Calculated properties

Within PET-OMat-S+D3(BJ) (machine-learned potential), CsRb2TlCl4 (space group I4/mmm) is found to have an arithmetic mean of the Voigt and Reuss shear moduli of 7.37 GPa, a polycrystalline Young's modulus (Hill) of 19.25 GPa, an elastic constant C11 of 38.84 GPa, an elastic constant C12 of 4.95 GPa, an elastic constant C13 of 5.37 GPa and an elastic constant C33 of 40.21 GPa. Within PBEsol, KGe2H3O5 (space group P1) is found to have an arithmetic mean of the Voigt and Reuss shear moduli of 13.10 GPa, a polycrystalline Young's modulus (Hill) of 35.34 GPa, a Poisson's ratio νH in the Hill approximation of 0.349, a polycrystalline longitudinal elastic wave velocity vl of 4.527 km/s and an aggregate shear-wave velocity VS of 2.182 km/s. Within MACE-MPA-0 (machine-learned potential), CaMgCd2O4 (space group Cmmm) is found to have an arithmetic mean of the Voigt and Reuss shear moduli of 61.22 GPa, a polycrystalline Young's modulus (Hill) of 157.2 GPa, a highest zone-center phonon frequency of the computed cell of 492.4 cm^-1, a mixing enthalpy with respect to Cmmm CaMg3O4 and Cmmm CaCd3O4 of 23.50 meV atom⁻¹, a Poisson's ratio νH in the Hill approximation of 0.283 and a polycrystalline longitudinal elastic wave velocity vl of 5.929 km/s. ordered Hg0.5Zn0.5Se (space group I-42d) was studied in Stillinger-Weber (force field), where its arithmetic mean of the Voigt and Reuss shear moduli equals 22.60 GPa, its polycrystalline Young's modulus (Hill) equals 60.07 GPa, its elastic constant C11 equals 81.23 GPa, its elastic constant C12 equals 43.32 GPa, its elastic constant C13 equals 48.24 GPa and its elastic constant C33 equals 84.98 GPa. Within MACE-MPA-0+D3(BJ) (machine-learned potential), ordered InP0.5Sb0.5 (space group R3m) is found to have an arithmetic mean of the Voigt and Reuss shear moduli of 18.34 GPa, a polycrystalline Young's modulus (Hill) of 49.37 GPa, an elastic constant C11 of 84.42 GPa, an elastic constant C12 of 41.04 GPa, an elastic constant C13 of 35.05 GPa and an elastic constant C33 of 89.48 GPa. Within SevenNet-l3i5 (machine-learned potential), IrNbNiZn (space group I-4m2) is found to have an arithmetic mean of the Voigt and Reuss shear moduli of 37.20 GPa, a polycrystalline Young's modulus (Hill) of 105.0 GPa, an elastic constant C11 of 218.8 GPa, an elastic constant C12 of 162.8 GPa, an elastic constant C13 of 200.9 GPa and an elastic constant C33 of 270.6 GPa. Within GFN1-xTB (tight binding), In2AlP2As (space group I-4m2) is found to have an arithmetic mean of the Voigt and Reuss shear moduli of 22.64 GPa, a polycrystalline Young's modulus (Hill) of 60.93 GPa, an elastic constant C11 of 103.9 GPa, an elastic constant C12 of 40.95 GPa, an elastic constant C13 of 55.17 GPa and an elastic constant C33 of 81.13 GPa. Within PET-OMAD-S (machine-learned potential), Ag2PbS3SeSi (space group P1) is found to have an arithmetic mean of the Voigt and Reuss shear moduli of 12.39 GPa, a polycrystalline Young's modulus (Hill) of 33.48 GPa, a Poisson's ratio νH in the Hill approximation of 0.351, a polycrystalline longitudinal elastic wave velocity vl of 3.020 km/s, an aggregate shear-wave velocity VS of 1.447 km/s and a θD from the mean sound velocity of 173.0 K. Within r²SCAN, BeSiP2 (space group I-42d) is found to have an arithmetic mean of the Voigt and Reuss shear moduli of 76.71 GPa, a polycrystalline Young's modulus (Hill) of 183.2 GPa, an elastic constant C11 of 175.7 GPa, an elastic constant C12 of 59.57 GPa, an elastic constant C13 of 62.15 GPa and an elastic constant C33 of 180.5 GPa. Within PET-OMAD-S (machine-learned potential), Pt3Ru (space group Pm-3m) is found to have an arithmetic mean of the Voigt and Reuss shear moduli of 114.8 GPa, a polycrystalline Young's modulus (Hill) of 302.9 GPa, a highest zone-center phonon frequency of the computed cell of 198.1 cm^-1, a mixing energy relative to Pt and Ru in the Fm-3m structure of 33.92 meV atom⁻¹, a Poisson's ratio νH in the Hill approximation of 0.319 and a polycrystalline longitudinal elastic wave velocity vl of 4.700 km/s. ordered YInSe1.5S1.5 (space group Cm) was studied in PET-OMat-S+D3(BJ) (machine-learned potential), where its arithmetic mean of the Voigt and Reuss shear moduli equals 18.31 GPa, its polycrystalline Young's modulus (Hill) equals 47.11 GPa, its highest zone-center phonon frequency of the computed cell equals 342.3 cm^-1, its mixing enthalpy with respect to P3m1 YInSe3 and P3m1 YInS3 equals 3.140 meV atom⁻¹ and its Poisson's ratio νH in the Hill approximation equals 0.287. Within PBEsol, Ag2LaSe4Y (space group P2/m) is found to have an arithmetic mean of the Voigt and Reuss shear moduli of 17.99 GPa, a polycrystalline Young's modulus (Hill) of 49.42 GPa, a Poisson's ratio νH in the Hill approximation of 0.374, a polycrystalline longitudinal elastic wave velocity vl of 3.671 km/s and an aggregate shear-wave velocity VS of 1.649 km/s. Within PET-MAD-S 1.6 (machine-learned potential), AgAl2LiTe4 (space group I-4) is found to have an arithmetic mean of the Voigt and Reuss shear moduli of 16.23 GPa, a polycrystalline Young's modulus (Hill) of 42.41 GPa, an elastic constant C11 of 50.46 GPa, an elastic constant C12 of 28.79 GPa, an elastic constant C13 of 30.26 GPa and an elastic constant C33 of 49.33 GPa. Within PET-OMAD-S (machine-learned potential), AgAu (space group P-6m2) is found to have an arithmetic mean of the Voigt and Reuss shear moduli of 36.28 GPa, a polycrystalline Young's modulus (Hill) of 100.2 GPa, an elastic constant C11 of 192.3 GPa, an elastic constant C12 of 127.1 GPa, an elastic constant C13 of 104.8 GPa and an elastic constant C33 of 203.5 GPa. Within PET-OMAD-S (machine-learned potential), ordered NaIn0.5Ga0.5Te2 (space group I-4) is found to have an arithmetic mean of the Voigt and Reuss shear moduli of 4.02 GPa, a polycrystalline Young's modulus (Hill) of 11.35 GPa, an elastic constant C11 of 39.42 GPa, an elastic constant C12 of 19.92 GPa, an elastic constant C13 of 20.26 GPa and an elastic constant C33 of 18.24 GPa. Within r²SCAN, AlO6Sr2Ta (space group I4/m) is found to have an arithmetic mean of the Voigt and Reuss shear moduli of 119.2 GPa, a polycrystalline Young's modulus (Hill) of 295.2 GPa, an elastic constant C11 of 354.6 GPa, an elastic constant C12 of 90.29 GPa and an elastic constant C13 of 120.4 GPa. Within r²SCAN, HfPtSi (space group P-62m) is found to have an arithmetic mean of the Voigt and Reuss shear moduli of 85.96 GPa, a polycrystalline Young's modulus (Hill) of 225.8 GPa, a relative energy vs. the Pnma polymorph of 58.27 meV atom⁻¹, a Poisson's ratio νH in the Hill approximation of 0.314, a polycrystalline longitudinal elastic wave velocity vl of 4.781 km/s and an aggregate shear-wave velocity VS of 2.491 km/s. SrCaNI (space group R-3m) was studied in PBEsol, where its arithmetic mean of the Voigt and Reuss shear moduli equals 30.83 GPa, its polycrystalline Young's modulus (Hill) equals 76.94 GPa, its elastic constant C11 equals 99.99 GPa, its elastic constant C12 equals 34.48 GPa and its elastic constant C13 equals 24.53 GPa. Cs2KLa3Se5Te (space group Cm) was studied in PET-MAD-S 1.6 (machine-learned potential), where its arithmetic mean of the Voigt and Reuss shear moduli equals 19.83 GPa, its polycrystalline Young's modulus (Hill) equals 49.43 GPa, its highest zone-center phonon frequency of the computed cell equals 156.5 cm^-1, its mixing enthalpy with respect to C2/m Cs2KLa3Te6 and C2/m Cs2KLa3Se6 equals 2.924 meV atom⁻¹, its Poisson's ratio νH in the Hill approximation equals 0.246 and its polycrystalline longitudinal elastic wave velocity vl equals 3.517 km/s. SeSn3Te5Zn3 (space group Cm) was studied in rVV10, where its arithmetic mean of the Voigt and Reuss shear moduli equals 12.37 GPa, its polycrystalline Young's modulus (Hill) equals 31.89 GPa and its Poisson's ratio νH in the Hill approximation equals 0.289. Within PET-OMAD-S (machine-learned potential), KNa3Pt2H4 (space group P-4m2) is found to have an arithmetic mean of the Voigt and Reuss shear moduli of 7.68 GPa, a polycrystalline Young's modulus (Hill) of 20.36 GPa, an elastic constant C11 of 40.45 GPa, an elastic constant C12 of 17.40 GPa, an elastic constant C13 of 11.49 GPa and an elastic constant C33 of 23.20 GPa. Within SevenNet-l3i5 (machine-learned potential), LaPbO2Cl (space group I4mm) is found to have an arithmetic mean of the Voigt and Reuss shear moduli of 12.11 GPa, a polycrystalline Young's modulus (Hill) of 31.47 GPa, an elastic constant C11 of 81.60 GPa, an elastic constant C12 of 35.48 GPa, an elastic constant C13 of 11.04 GPa and an elastic constant C33 of 20.77 GPa. Within MACE-MPA-0 (machine-learned potential), N2TiWZr (space group Cc) is found to have an arithmetic mean of the Voigt and Reuss shear moduli of 93.16 GPa, a polycrystalline Young's modulus (Hill) of 245.5 GPa, a Poisson's ratio νH in the Hill approximation of 0.318, a polycrystalline longitudinal elastic wave velocity vl of 6.046 km/s, an aggregate shear-wave velocity VS of 3.124 km/s and a θD from the mean sound velocity of 452.2 K. Ag2Cl6CsRh (space group R-3) was studied in PBEsol, where its arithmetic mean of the Voigt and Reuss shear moduli equals 6.02 GPa, its polycrystalline Young's modulus (Hill) equals 16.27 GPa, its elastic constant C11 equals 39.00 GPa, its elastic constant C12 equals 23.58 GPa and its elastic constant C13 equals 9.40 GPa.